DFT (r2SCAN) predicts that a Zn atom (bonded to 4 O; 3.71 Å from the defect) at an O vacancy holding two H (charge 0; as two H on metals; the missing O was bonded to 3 Zn; nearest metals Zn at 1.6 Å, Zn at 2.1 Å, Zn at 2.3 Å, Zn at 3.1 Å and In at 3.7 Å) in non-crystalline InGaZnO4 formed by cooling at 270 kelvin per picosecond (remark: such values missed their lab check; a learned potential made the glass) has a ⁶⁷Zn C_Q of -25.8 MHz and a quadrupole asymmetry parameter η of 0.76.